Computed values

## NiMn2V3P6O24 [R3]
r2SCAN+U shifted to the HSE06 gap results
refractive index at long wavelengths: 1.91
electronic permittivity: 3.65
refractive index at 589 nm: 2.03
birefringence at long wavelengths: 0.040
birefringence at 589 nm: 0.059
onset of direct absorption at 1 per μm: 2.50 eV

## CsAc2IO8 [P2/m]
r2SCAN shifted to the HSE06 gap results
refractive index at long wavelengths: 1.86
electronic permittivity: 3.46
refractive index at 589 nm: 1.89
birefringence at long wavelengths: 0.025
birefringence at 589 nm: 0.028
Abbe number: 46

## calcium tantalum nitride (Ca2TaN3) [Cmc21]
r2SCAN shifted to the HSE06 gap results
refractive index at long wavelengths: 2.23
electronic permittivity: 4.99
refractive index at 589 nm: 2.32
birefringence at long wavelengths: 0.055
birefringence at 589 nm: 0.058
Abbe number: 20

## CoCu2LaRa2O7 [Pmmm]
r2SCAN+U shifted to the HSE06 gap results
refractive index at long wavelengths: 2.51
electronic permittivity: 6.31
refractive index at 589 nm: 3.26
birefringence at long wavelengths: 0.388
birefringence at 589 nm: 0.972
onset of direct absorption at 1 per μm: 2.18 eV

## rubidium silver iron fluoride (RbAg2FeF8) [P-1]
r2SCAN+U shifted to the HSE06 gap results
refractive index at long wavelengths: 1.67
electronic permittivity: 2.79
refractive index at 589 nm: 1.73
birefringence at long wavelengths: 0.235
birefringence at 589 nm: 0.290
Abbe number: 12

## strontium gadolinium silver telluride (SrGdAgTe3) [Cmcm]
r2SCAN+rVV10 shifted to the HSE06 gap results
refractive index at long wavelengths: 2.87
electronic permittivity: 8.24
refractive index at 589 nm: 3.37
birefringence at long wavelengths: 0.025
birefringence at 589 nm: 0.076
onset of direct absorption at 1 per μm: 1.77 eV

## cesium nickel indium chloride (CsNiInCl6) [P312]
r2SCAN+U+rVV10 shifted to the HSE06 gap results
refractive index at long wavelengths: 1.69
electronic permittivity: 2.86
refractive index at 589 nm: 1.72
birefringence at long wavelengths: 0.011
birefringence at 589 nm: 0.014
Abbe number: 38

## CsICl4 [C2/c]
r2SCAN+rVV10 shifted to the HSE06 gap results
refractive index at long wavelengths: 2.01
electronic permittivity: 4.05
refractive index at 589 nm: 2.11
birefringence at long wavelengths: 0.294
birefringence at 589 nm: 0.347
Abbe number: 13

## CuC4N10H10Cl2 [P-1]
r2SCAN+rVV10 shifted to the HSE06 gap results
refractive index at long wavelengths: 1.73
electronic permittivity: 3.00
refractive index at 589 nm: 1.76
birefringence at long wavelengths: 0.217
birefringence at 589 nm: 0.227
Abbe number: 35

## rubidium uranium niobium oxide (RbUNbO6) [Imma]
r2SCAN shifted to the HSE06 gap results
refractive index at long wavelengths: 2.04
electronic permittivity: 4.18
refractive index at 589 nm: 2.12
birefringence at long wavelengths: 0.044
birefringence at 589 nm: 0.052
Abbe number: 18

## C10H11N3O3 [Cc]
r2SCAN+rVV10 shifted to the HSE06 gap results
refractive index at long wavelengths: 1.87
electronic permittivity: 3.51
refractive index at 589 nm: 1.98
birefringence at long wavelengths: 0.441
birefringence at 589 nm: 0.576
Abbe number: 8.9

## Na3Bi2ScSe6 [C2/m]
r2SCAN+rVV10 shifted to the HSE06 gap results
refractive index at long wavelengths: 2.95
electronic permittivity: 8.70
refractive index at 589 nm: 3.42
birefringence at long wavelengths: 0.336
birefringence at 589 nm: 0.610
onset of direct absorption at 1 per μm: 2.66 eV

## lithium rhodium sulfide (LiRhS2) [P-3m1]
r2SCAN shifted to the HSE06 gap results
refractive index at long wavelengths: 3.19
electronic permittivity: 10.2
refractive index at 589 nm: 4.04
birefringence at long wavelengths: 0.409
birefringence at 589 nm: 0.330
onset of direct absorption at 1 per μm: 2.20 eV

## cesium thulium bismuth telluride (Cs3Tm2BiTe6) [C2/m]
r2SCAN+rVV10 shifted to the HSE06 gap results
refractive index at long wavelengths: 2.66
electronic permittivity: 7.07
refractive index at 589 nm: 3.00
birefringence at long wavelengths: 0.167
birefringence at 589 nm: 0.290
Abbe number: 5.3

## Rb2PbSnSb2 [P3m1]
r2SCAN+rVV10 shifted to the HSE06 gap results
refractive index at long wavelengths: 3.37
electronic permittivity: 11.4
refractive index at 589 nm: 3.84
birefringence at long wavelengths: 0.491
birefringence at 589 nm: 1.369
onset of direct absorption at 1 per μm: 0.67 eV

## In2Po5 [C2/m]
r2SCAN+rVV10 shifted to the HSE06 gap results
refractive index at long wavelengths: 4.22
electronic permittivity: 17.8
refractive index at 589 nm: 4.61
birefringence at long wavelengths: 1.040
birefringence at 589 nm: 0.304
onset of direct absorption at 1 per μm: 0.94 eV

## SrEuCN2Br2 [Cm]
r2SCAN shifted to the HSE06 gap results
refractive index at long wavelengths: 1.83
electronic permittivity: 3.34
refractive index at 589 nm: 1.87
birefringence at long wavelengths: 0.210
birefringence at 589 nm: 0.227
Abbe number: 22

## potassium lithium barium chloride (KLiBaCl4) [P21/m]
r2SCAN+rVV10 shifted to the HSE06 gap results
refractive index at long wavelengths: 1.68
electronic permittivity: 2.81
refractive index at 589 nm: 1.70
birefringence at long wavelengths: 0.026
birefringence at 589 nm: 0.028
Abbe number: 47

## CH7N7O4 [Pc]
r2SCAN+rVV10 shifted to the HSE06 gap results
refractive index at long wavelengths: 1.70
electronic permittivity: 2.91
refractive index at 589 nm: 1.74
birefringence at long wavelengths: 0.342
birefringence at 589 nm: 0.375
Abbe number: 25

## barium beryllium bromide (BaBeBr4) [Pnna]
r2SCAN+rVV10 shifted to the HSE06 gap results
refractive index at long wavelengths: 1.82
electronic permittivity: 3.32
refractive index at 589 nm: 1.85
birefringence at long wavelengths: 0.022
birefringence at 589 nm: 0.024
Abbe number: 38

## rubidium potassium ruthenium oxide (Rb3KRu2O8) [P-3m1]
r2SCAN shifted to the HSE06 gap results
refractive index at long wavelengths: 1.84
electronic permittivity: 3.38
refractive index at 589 nm: 1.91
birefringence at long wavelengths: 0.067
birefringence at 589 nm: 0.069
onset of direct absorption at 1 per μm: 2.68 eV

## intermetallic TiNiIrGa [F-43m]
r2SCAN shifted to the HSE06 gap results
refractive index at long wavelengths: 5.98
electronic permittivity: 35.7
refractive index at 589 nm: 1.79
onset of direct absorption at 1 per μm: 1.24 eV
theoretical onset above band gap: 0.18 eV
onset of direct absorption at 10 per μm: 1.27 eV

## Sn2Zn2As3P [C2]
r2SCAN+rVV10 shifted to the HSE06 gap results
refractive index at long wavelengths: 3.42
electronic permittivity: 11.7
refractive index at 589 nm: 4.14
birefringence at long wavelengths: 0.060
birefringence at 589 nm: 0.128
onset of direct absorption at 1 per μm: 1.05 eV

## Sb2TeSe2 [Pnma]
r2SCAN shifted to the HSE06 gap + spin-orbit coupling results
refractive index at long wavelengths: 5.57
electronic permittivity: 31.0
refractive index at 589 nm: 3.75
birefringence at long wavelengths: 3.349
birefringence at 589 nm: 1.732
onset of direct absorption at 1 per μm: 0.52 eV

## K3NaTh2O6 [C2/c]
r2SCAN shifted to the HSE06 gap results
refractive index at long wavelengths: 1.78
electronic permittivity: 3.17
refractive index at 589 nm: 1.81
birefringence at long wavelengths: 0.055
birefringence at 589 nm: 0.060
Abbe number: 42

## ruthenium zirconium silicide (Ru2ZrSi) [Fm-3m]
r2SCAN shifted to the HSE06 gap results
refractive index at long wavelengths: 4.78
electronic permittivity: 22.9
refractive index at 589 nm: 5.51
onset of direct absorption at 1 per μm: 1.01 eV
theoretical onset above band gap: 0.08 eV
onset of direct absorption at 10 per μm: 1.52 eV

## C10H11BrN4 [P-1]
r2SCAN+rVV10 shifted to the HSE06 gap results
refractive index at long wavelengths: 1.77
electronic permittivity: 3.12
refractive index at 589 nm: 1.81
birefringence at long wavelengths: 0.415
birefringence at 589 nm: 0.473
Abbe number: 23

## SrRb2P2O7 [C2/c]
r2SCAN shifted to the HSE06 gap results
refractive index at long wavelengths: 1.58
electronic permittivity: 2.48
refractive index at 589 nm: 1.59
birefringence at long wavelengths: 0.024
birefringence at 589 nm: 0.025
Abbe number: 78

## PuCs2I2Cl4 [C2/m]
r2SCAN+rVV10 shifted to the HSE06 gap results
refractive index at long wavelengths: 1.89
electronic permittivity: 3.59
refractive index at 589 nm: 2.04
birefringence at long wavelengths: 0.140
birefringence at 589 nm: 0.239
onset of direct absorption at 1 per μm: 2.04 eV

## V2SiO4 [Fd-3m]
r2SCAN+U shifted to the HSE06 gap results
refractive index at long wavelengths: 2.05
electronic permittivity: 4.21
refractive index at 589 nm: 2.13
Abbe number: 17
onset of direct absorption at 1 per μm: 3.11 eV
theoretical onset above band gap: 0.03 eV

## In2MgSe2S2 [R-3m]
r2SCAN+rVV10 shifted to the HSE06 gap results
refractive index at long wavelengths: 2.42
electronic permittivity: 5.87
refractive index at 589 nm: 2.62
birefringence at long wavelengths: 0.130
birefringence at 589 nm: 0.116
onset of direct absorption at 1 per μm: 2.27 eV

## magnesium zinc nitride (MgZn2N2) [P-3m1]
r2SCAN shifted to the HSE06 gap results
refractive index at long wavelengths: 2.52
electronic permittivity: 6.36
refractive index at 589 nm: 2.67
birefringence at long wavelengths: 0.184
birefringence at 589 nm: 0.429
onset of direct absorption at 1 per μm: 1.48 eV